Calculated properties

MoSe6VW, neutral vacant Se site (Va_Se) (next to 1 V and 2 W) in a sheet, 27 atoms/cell
functional: r²SCAN
remark: doubtful
electron affinity χ: 5.04 eV

(11-20)-oriented BrCuO2Sr2 surface [R-3m], 4.0 Å slab
functional: GGA-PBEsol
electron affinity χ: 1.68 eV